DFT results

| Formula | System | Functional | Bader charge of Mo (ground state) [e] | Bader charge of Mo (with the core hole, counting its charge) [e] |
|---|---|---|---|---|
| (110) surface of molybdenum with a 2×1 superstructure of oxygen in threefold hollows at half-monolayer coverage | surface Mo atom (bonded to 2 O and 10 Mo; 1.1 Å below the surface's top heavy atom; one of 8 alike) | r²SCAN on r²SCAN+rVV10 geometries | 0.61 | 0.15 |